[r2SCAN] O5Ta2 [Pmmn]: maximum phonon frequency = 1027 1/cm, highest longitudinal-optic mode frequency at the Brillouin zone centre = 1007 1/cm, average phonon frequency ⟨ω⟩ = 368 1/cm, Debye temperature θD from the average phonon frequency = 706 K, width of the widest forbidden frequency range between phonon bands = 0 1/cm, zero-point energy = 68.4 meV atom⁻¹
[r2SCAN + SOC] O5SeTa [P1], mobile electrons: peak τ-scaled power factor σS²/τ at 300 K = 7.8 ×10¹⁰ W/(m K² s), peak τ-scaled power factor σS²/τ at 600 K = 17 ×10¹⁰ W/(m K² s), peak τ-scaled power factor σS²/τ at 900 K = 21 ×10¹⁰ W/(m K² s)
[r2SCAN+U] zincblende CoO: mean on-site interatomic force constant (IFC) for Co = 188 N/m, mean on-site interatomic force constant (IFC) for O = 203 N/m
[r2SCAN] La3FeAlS7 [P63]: average vibrational frequency of the lanthanum atoms = 103 1/cm, average vibrational frequency of the iron atoms = 132 1/cm, average vibrational frequency of the aluminum atoms = 339 1/cm, average vibrational frequency of the sulfur atoms = 226 1/cm
[r2SCAN] PdAuF4 [C2/c] (remark: has imaginary modes): minimum phonon frequency (negative if imaginary) = -216 1/cm
[r2SCAN] Cu2O3Sr [Cmmm]: rms displacement of Sr along the a axis at 298 K = 0.075 Å, r.m.s. amplitude of vibration of strontium parallel to the b axis at 298 K = 0.086 Å, rms displacement of Sr along c at 298 K = 0.081 Å, rms displacement of Cu along the a axis at 298 K = 0.063 Å, r.m.s. amplitude of vibration of copper parallel to the b axis at 298 K = 0.062 Å, rms displacement of Cu along c at 298 K = 0.105 Å
[r2SCAN + SOC] Cl2O3RbSeY [P-1], mobile electrons (remark: The electrons are so heavy that they may hop rather than move in bands, which the calculation assumes): peak τ-scaled power factor σS²/τ at 300 K = 13 ×10¹⁰ W/(m K² s), peak τ-scaled power factor σS²/τ at 600 K = 20 ×10¹⁰ W/(m K² s), peak τ-scaled power factor σS²/τ at 900 K = 22 ×10¹⁰ W/(m K² s)
[r2SCAN] B2 ErZn [Pm-3m]: mean on-site interatomic force constant (IFC) for Er = 86 N/m, mean on-site interatomic force constant (IFC) for Zn = 53 N/m
[r2SCAN] AgGaS2 [Pna21]: 1D u_rms(Ag) at 0 K = 0.054 Å, 1D u_rms(Ga) at 0 K = 0.044 Å, 1D u_rms(S) at 0 K = 0.052 Å
[r2SCAN+U] AlCr2InO6 [R3], temperature: 600 K: κL,a = 6.8 W/(m K), lattice thermal conductivity κl in the b direction = 6.8 W/(m K), κ_lat (c axis) = 6.9 W/(m K)
[HSE06 + SOC] Ba3O6W [P-1], mobile electrons: thermopower at 900 K for a doping level of 1e+18 cm⁻³ = -707 μV K⁻¹, thermopower at 900 K for a doping level of 1e+19 cm⁻³ = -509 μV K⁻¹, thermopower at 900 K for a doping level of 1e+20 cm⁻³ = -313 μV K⁻¹, thermopower at 900 K for a doping level of 1e+21 cm⁻³ = -134 μV K⁻¹
[r2SCAN] BaO2Zn [P3121]: ordinary index of refraction no (E ⊥ c) = 1.965, refractive index nc (E ∥ c) = 1.977
[r2SCAN] TiAl3-type Pd3Ta, temperature: 300 K: cubic anharmonic force as a percentage of the harmonic force at classical thermal displacements = 15, percent of heat-carrying phonon scattering due to four-phonon processes = 11, 100 × κC/(κP + κC) = 1
[r2SCAN] Cu2MgS3SeSi [Cm]: effective e33 along the optimum direction = 0.31 C/m², highest longitudinal piezoelectric charge constant d = 3.7 pC/N, largest piezoelectric shear constant d = 6.8 pC/N, unsigned hydrostatic piezo coefficient dh = 0.8 pC/N, longitudinal piezoelectric g constant maximised over direction = 48.0 mV m/N, maximum piezoelectric coupling k² for the thickness mode = 0.9 %
[r2SCAN+rVV10 and r2SCAN] CaAg2SnS4 [I-42m] (remark: signs depend on the cell's orientation): piezo coefficient d14 = -22.5 pC/N, piezo coefficient d36 = -53.1 pC/N
[HSE06 + SOC] Ge2K2O7Zr [C2/c], holes: thermopower at 600 K for a doping level of 1e+18 cm⁻³ = 796 μV K⁻¹, thermopower at 600 K for a doping level of 1e+19 cm⁻³ = 597 μV K⁻¹, thermopower at 600 K for a doping level of 1e+20 cm⁻³ = 400 μV K⁻¹, thermopower at 600 K for a doping level of 1e+21 cm⁻³ = 207 μV K⁻¹